Calculated properties

Calculations on a peroxide O-O dimer (self-trapped holes, defect charge +2) in amorphous Ga-Zn-O (5:1 Ga:Zn) (on atoms within a few Å of an O site at the top of the valence band, originally bonded to Ga at 1.86 Å, Zn at 1.96 Å, Zn at 1.97 Å, Ga at 2.14 Å, Fermi level at the conduction band minimum, against the perfect film) with DFT (r2SCAN) (remark: a learned potential made the glass; not checked against measurements, and a related check on crystals missed; one site in one model; the holes would rather be in the valence band) yield a formation energy (charge +2) of 4.42 eV.
With HISS + one-dimensional multiphonon theory with HSE06 coupling, we obtain for the Pt_Si defect in alpha-quartz silica (net spin moment: 1 μB for charge +1, 2 μB for charge 0) (remark: the spin is unsure; a lower electronic state was found; from an extrapolated curve; depends on where the coupling is taken; such values missed their lab check badly, and real capture can be far faster) a direct multiphonon capture cross-section at 300 K (hole capture at charge 0) of 3.6e-16 cm².
With PBEsol ΔSCF on r2SCAN+rVV10 geometries, we obtain for a surface Si atom (bonded to 4 N; 2.6 Å below the surface's top heavy atom) of amorphous Si2N2O with 1.7 NH2, 3.4 OH and 3.4 NH per nm² (remark: its lab check passed, but had no case like this; one small patch, and a learned potential made the glass; the surface is metastable, as it has a lower form) a core-level Si 2p3/2 binding energy (from the vacuum level, calibrated to one measured line) of 106.44 eV and a core-level Si 2p3/2 binding-energy shift (relative to the substrate's own line) of -0.02 eV.
Calculations on w-GaN:Lu with Lu at 16.7% of cation sites (no applied stress, one quasirandom Ga40Lu8N48 supercell, single-domain homogeneous reversal by way of the h-BN-type structure) with DFT-PBEsol (remark: not checked against measurements) yield a switching barrier of 329.8 meV per formula unit, an energy of the reversed state relative to the start, with the dopants left in place of 1.3 meV per formula unit and a spontaneous polarization (half the charge switched along c) of 123.1 μC/cm².
Calculations on the reaction P-O + H2 → P-H + H-O of one molecule with one P-O bond in Si32P4O74 model of phosphosilicate glass with one phosphorus atom per eight silicon atoms (for one representative 1.59 Å P–O bond, attacked P coordinated by 4 O, leaving O by 2 P, P–O–P angle 133°) with rev-vdW-DF2 on r2SCAN+rVV10 geometries (remark: not checked against measurements; the glass is a bond-switching model) yield an energy of the molecule beside the bond before it reacts (relative to the free gas and the empty glass) of -0.07 eV.
Calculations on Mo(CO)6 adsorbed on a full inhibitor layer of hexafluoroacetylacetone (enol) (bound by Hhfac + NH2* → C5HO2F6* + NH3; 1.7 per nm²), less one molecule per cell, on amorphous Si3N4 film surface with NH2 and NH site densities of 4.3 and 4.3 nm⁻², respectively (1.16 nm² supercell) with transition-state theory on HSE06-D3(BJ)//r2SCAN+rVV10 (remark: not checked against measurements; one patch of a glass that a learned potential made; the slab has a lower form; with estimated vibrations) yield a Arrhenius activation energy of molecular desorption (250 °C) of 0.62 eV, a log10 of the rate constant of molecular desorption in s⁻¹ (150 °C) of 9.0, a log10 of the rate constant of molecular desorption in s⁻¹ (250 °C) of 10.4 and a log10 of the rate constant of molecular desorption in s⁻¹ (350 °C) of 11.4.
With DFT-PBEsol, we obtain for Ir_3 cluster on the clean TiN(100) surface (most favorable adsorption geometry found, cluster unreacted with the surface) (remark: the same calculation in r2SCAN+rVV10 missed its lab check) a binding energy per atom against isolated adatoms (positive if bound) of 0.89 eV, an energy to detach one atom as an isolated adatom of 1.49 eV, an energy per atom relative to the bulk metal of 2.19 eV and a binding energy per atom against free atoms (positive if bound) of 6.18 eV.
With DFT (r2SCAN), we obtain for the fluorine-on-oxygen substitutional defect in amorphous indium-gallium-zinc oxide (In:Ga:Zn molar ratio of 1:4:1) (3-fold O site, pre-defect distances 1.83/1.87 Å to Ga and 2.25 Å to In) (remark: a learned potential made the glass; not checked against measurements; one site in one model) a reaction energy of filling the O vacancy (negative if favourable) (from ½F2, charge 0 when empty and +1 when filled, Fermi level at the conduction band minimum) of -4.67 eV and a reaction energy of filling the O vacancy (negative if favourable) (from ½F2, charge +2 when empty and +1 when filled, Fermi level at the conduction band minimum) of -5.03 eV.
With HSE06 on r2SCAN+rVV10 geometries, we obtain for AlN, layered hexagonal, buckling suppressed by constraint, cation-site dopants Be (16.7%) and Hf (16.7%) (zero external stress, random alloy modelled by one Al32Be8Hf8N48 SQS) (remark: not checked against measurements) a highest filled level relative to the wurtzite phase's (aligned at the anions) of 1.18 eV and a lowest empty level relative to the wurtzite phase's (aligned at the anions) of -0.61 eV.
Calculations on an isolated neutral Ti–Cr atom pair (lowest-energy state found, with respect to the isolated atoms) with scalar-relativistic CCSD(T) (remark: not checked against measurements) yield an interaction energy (0.25 Å apart) of 6178.7 eV, an interaction energy (0.3 Å apart) of 3977.5 eV, an interaction energy (0.35 Å apart) of 2659.0 eV, an interaction energy (0.4 Å apart) of 1852.9 eV, an interaction energy (0.45 Å apart) of 1343.1 eV and an interaction energy (0.5 Å apart) of 1001.7 eV.
With DFT (r2SCAN), we obtain for Ti_Cu in a-Cu50Ta50 (unweighted average over sites) (remark: a learned potential made the glass) a Bader charge of Ti of 0.95 e, a Bader volume of Ti of 10.4 Å³, a magnetic moment of Ti of 0.1 μB and a distance from Ti to its nearest atom of 2.44 Å.
With PBEsol ΔSCF on r2SCAN+rVV10 geometries, we obtain for a surface Si atom (bonded to 3 Si, and to Ge of the adsorbate; 0.3 Å below the adsorbate-free surface's top heavy atom) beside reacted GeH4 (split into GeH3 (on Si) and H (on Si)) on Si(100)-p(2×2) (clean, buckled dimers) (surface coverage 0.85 nm⁻²) (remark: its lab check passed, but had no case like this; other products may be lower) a core-level Si 2p3/2 binding energy (from the vacuum level of the adsorbate-free surface, calibrated to one measured line) of 104.58 eV and a core-level Si 2p3/2 binding-energy shift (relative to the substrate's own line) of 0.24 eV.
Calculations on the reaction RuCp2* → Ru(cyclo[CCHCHCHCH])(Cp)* + H* on Ru(0001) precovered with 10.1 O per nm² (surface cell area 1.59 nm²) with harmonic transition-state theory on optB88-vdW//rev-vdW-DF2 (remark: the same calculation in rev-vdW-DF2 missed its lab check on clean surfaces' barriers; includes a transfer of charge that depends on the cell, and is probably overstated; the barrier may be too low, as DFT didn't follow the whole path; may be too fast, as any rise to the separated fragments isn't counted) yield a log10 of the forward rate constant in s⁻¹ (200 °C) of 10.6, a log10 of the forward rate constant in s⁻¹ (300 °C) of 10.8 and a log10 of the forward rate constant in s⁻¹ (400 °C) of 10.9.
Calculations on the gas-phase dissociation GaMe2(vinyl) → GaMe(vinyl) + CH3 with CCSD(T)//ωB97X-D3(BJ) (remark: not checked against measurements) yield a bond dissociation energy at 0 K of 3.30 eV.
Calculations on the gas-phase ion-pair dissociation e⁻ + RuOF2 → RuF2⁺ + O⁻ + e⁻ with PBE0-D3(BJ)//ωB97X-D3(BJ) (remark: not checked against measurements) yield a thermochemical threshold energy at 0 K of 12.86 eV.
With RPBE on rescaled rev-vdW-DF2 geometries, we obtain for the Cl_Si defect 2.6 Å beneath the Si/Ti-terminated (0001) surface of Ti5Si3 (remark: the same calculation in rev-vdW-DF2 missed its lab check on pure metals) a substitution energy (Cl taken from gaseous HCl minus ½ H2, Si returned to solid Si) of 2.81 eV and a segregation energy (from the like site 5.1 Å deep, negative if this site is favored) of -0.05 eV.
Calculations on amorphous indium gallium zinc oxide (In:Ga:Zn = 2:1:2 in atomic ratio) with interstitial oxygen (at a site where it rests at charge 0 as a peroxide ion, with O bonded to Zn at 2.10 Å, In at 2.20 Å, In at 2.21 Å, and O bonded to In at 2.28 Å, In at 2.41 Å, In at 2.51 Å) with HSE06 (relaxed in HSE06) (remark: a learned potential made the glass; not checked against measurements, and a related check on crystals missed; the RPA puts such levels lower in energy; one site in one model) yield a transition level below conduction band (0/-2) of 0.92 eV.
Calculations on the C_O-C_O associate in cubic indium(III) oxide (charge +2, C2 symmetry, atom: one of the defect's two C, with 1 C and 2 In as neighbours) with DFT (r2SCAN) yield a single-atom (Einstein) wavenumber (stiffest axis, with all other atoms held) of 1337 cm-1, a single-atom (Einstein) wavenumber (middle axis, with all other atoms held) of 451 cm-1 and a single-atom (Einstein) wavenumber (softest axis, with all other atoms held) of 217 cm-1.
With DFT (r2SCAN), we obtain for an O atom (bonded to 1 In, 1 Ga and 1 Zn; to 1 Ga and 2 Zn without the defect; 2.86 Å from the defect) at interstitial H (charge -1; as H on metal; nearest metals Zn at 1.7 Å, Ga at 1.8 Å, Ga at 3.0 Å, Zn at 3.3 Å and Ga at 3.3 Å) in amorphous InGaZnO4 (cooled at 3 K/ps) (remark: not checked against measurements; a learned potential made the glass; usually not the lowest form at this charge; includes a lasting rearrangement of the glass; without the cell's charged background, about 0.2 eV higher per unit of positive charge; with the core hole its sign may differ) an initial-state O 1s binding-energy shift (relative to its element's mean in the defect-free film) of -0.15 eV and an initial-state O 1s binding-energy shift (relative to the same atom without the defect) of 0.15 eV.
With scalar-relativistic MP2, we obtain for an isolated neutral Na–Rb atom pair (lowest-energy state found, with respect to the isolated atoms) (remark: not checked against measurements) an interaction energy (3 Å apart) of -0.231 eV.
Calculations on polar Pca2₁ orthorhombic HfO2 ((101) thin film under 0% biaxial strain) with r2SCAN+rVV10 yield a mean Born effective charge of Hf of 5.20 e and a mean Born effective charge of O of -2.60 e.
With transition-state theory on ωB97M-V//r2SCAN+rVV10, we obtain for the reaction (O)2GaEt* + H2O → (O)2Ga(OH)* + C2H6 (co-reactant's ligand exchange; following O-H* + GaEt3 → O-GaEt2* + C2H6 and then O-H* + O-GaEt2* → (O)2GaEt* + C2H6; the grafted Ga is bonded to two O and two OH of the surface) on hydroxylated β-Ga2O3(010), with 5.8 terminal OH and 5.8 bridging OH per nm² (1.37 nm² cell) (remark: r2SCAN+rVV10 missed its lab check on barriers; a higher saddle may lie on the way; the barrier may be largely the molecule's release from another site) a log10 of the rate constant of crossing the barrier in s⁻¹ (from the adsorbed state, 400 °C) of 2.3.
Calculations on a C atom (in C3H9Si; bonded to 3 H and Si; one of 3 alike) of reacted SiHMe3 (split into C3H9Si (on O) and H (on Mo)) on Mo(110)-(2×1)-O (θ = 1/2, 3-fold hollow sites) (surface coverage 0.89 nm⁻²) with RPBE ΔSCF on r2SCAN+rVV10 geometries (remark: its lab check passed, but had no case like this; other products may be lower) yield a core-level C 1s binding energy (from the Fermi level, calibrated to one measured line) of 284.21 eV.
Calculations on a freestanding NW (wire axis ∥ [2-1-10], D = 0.47 nm) of hexagonal palladium silicide (space group P-62m) (longitudinal transport at 300 K, one 8-atom Pd5Si3 unit per period) with RPBE on rescaled r2SCAN geometries (remark: not checked against measurements; partly reconstructed from the ideal cut; functionals differ widely on its moments) yield a ballistic conductance of 1.59 G₀, a ballistic conductance per cross-sectional area of 0.687 ×10¹⁵ S/m², a ratio to the bulk's ballistic conductance per area of 1.91, a ratio to the bulk's conductivity (at the same constant relaxation time) of 1.35 and a share of the ballistic conductance in the majority spin channel of 45 %.
With ωB97M-V//ωB97X-D3(BJ), we obtain for the gas-phase dissociation IrCp(SMe2)⁺ → IrCp⁺ + Me2S (remark: not checked against measurements) a dissociation energy at 0 K of 2.63 eV.
With optB88-vdW, we obtain for H2O2 adsorbed on bare C54-TiSi2(001) (coverage 0.64 per nm², reacted: split into OH (on Ti) and OH (on Si and Ti), 1 O-O bond opened) (remark: not checked against measurements; the thin slab distorts; the surface is metastable, as it has a lower form; other products may be lower) a reactive adsorption energy from the gas (negative if exothermic) of -6.53 eV.
With PBEsol on r2SCAN+rVV10 geometries, we obtain for a free-standing (001) slab of nonpolar orthorhombic (Pbcn) ZrO2 with 6 cation layers (indices for (a, b, c) = (5.0, 5.6, 5.2) Å, 2 H2O(ads) per 28 Å² on each side) (remark: not checked against measurements; the Pbcn crystal isn't quite a minimum; it may have no barrier to the lower form; only metastable) an energy relative to the bulk monoclinic (P21/c) phase and free H2O at 0 K of 70.3 meV per cation.
Calculations on Si–N bond scission by NH4⁺/HF2⁻ in water for the Si(NHSiH3)2F-NHSiH3 cluster model of silicon nitride (3 more waters included explicitly, 1 mol dm⁻³ etchant with its components already associated, proceeds associatively) with ωB97M-V/C-PCM//B3LYP-D4 (remark: this method missed its lab check) yield a Gibbs energy of the reactant complex relative to the separated reactants (25 °C) of 33.2 kJ/mol, a Gibbs energy of the first transition state relative to the separated reactants (Si-F forms, 25 °C) of 57.2 kJ/mol, a Gibbs energy of the first intermediate relative to the separated reactants (adduct, 25 °C) of 25.3 kJ/mol, a Gibbs energy of the second transition state relative to the separated reactants (2 H transfers, 25 °C) of 36.6 kJ/mol, a Gibbs energy of the second intermediate relative to the separated reactants (adduct, 25 °C) of 9.9 kJ/mol and a Gibbs energy of the third transition state relative to the separated reactants (Si-N breaks, 25 °C) of 25.4 kJ/mol.
With ωB97X-D3(BJ), we obtain for gaseous GeCl(NH2)2⁺ (singlet, cation of: diamidochlorogermanium) a Ge-Cl distance of 2.052 Å, a Ge-N distance (center to ligand) of 1.735 Å, a Cl-Ge-N angle of 118 degrees and a N-Ge-N angle of 123 degrees.
With transition-state theory on HSE06-D3(BJ)//r2SCAN+rVV10, we obtain for the reaction MoCl5 → MoCl4* + Cl* at a full inhibitor layer of butanoic acid (bound by nPrCOOH + OH* → C4H7O2* + H2O; 4.5 per nm²) on amorphous Al2O3 with 7.2 OH/nm² (lateral cell area 1.11 nm², under 10 Pa of gas) (remark: not checked against measurements; from a constrained structure, not a true saddle; one patch of a glass that a learned potential made; the final products' energy is unknown; the slab has a lower form; with estimated vibrations) a log10 of the net rate per site in s⁻¹, ignoring competing reactions (250 °C) of -28.8, a log10 of the net rate per site in s⁻¹, ignoring competing reactions (400 °C) of -22.9 and a log10 of the net rate per site in s⁻¹, ignoring competing reactions (550 °C) of -19.2.
Calculations on a C dangling bond (backed by three Si) near the interface of SiO2 on the polar faces of 4H-SiC (0.8 Å into the 4H-SiC from interface 2, the C face, (000-1), of 4H-SiC against SiO2, total charge 0, reaction: C-F + H2O → C-OH + HF) with r2SCAN+rVV10 (remark: one path at one site in one model; an end point may not be fully relaxed; the reactants have a lower arrangement; not checked against measurements) yield an energy of the initial state relative to the neutral passivated site alone and H2O in the gas of -0.38 eV.
With ωB97M-V//ωB97X-D3(BJ), we obtain for the gas-phase oxidative addition Co(CO)3 + H2O → CoH(OH)(CO)3 (remark: this method missed its lab check on transition metals' reaction enthalpies) a reaction enthalpy at 298 K of 35.0 kJ/mol, a Gibbs energy of reaction at 100 °C and 1 bar of 84.3 kJ/mol, a Gibbs energy of reaction at 200 °C and 1 bar of 97.7 kJ/mol, a Gibbs energy of reaction at 300 °C and 1 bar of 111.0 kJ/mol and a Gibbs energy of reaction at 400 °C and 1 bar of 124.1 kJ/mol.